First-principles data

* OH-terminated anatase TiO2(001) (4.7 terminal OH nm⁻²), surface O atom (bonded to Ti, and to Al of the adsorbate; 0.1 Å below the adsorbate-free surface's top heavy atom) beside the adsorbed product of the step O-H* + AlMe2(OiPr) → O-AlMe(OiPr)* + CH4, surface coverage 0.78 nm⁻²: r²SCAN+rVV10 (remark: the real surface's full reconstruction is left out; the product may have lower forms) d(O–Ti) 1.73 Å, oxygen–aluminum bond distance to the adsorbate 1.75 Å